First-principles data

[PBEsol] LaO6Pb2Ta (space group I4/m): average volume per atom = 15 A^3/atom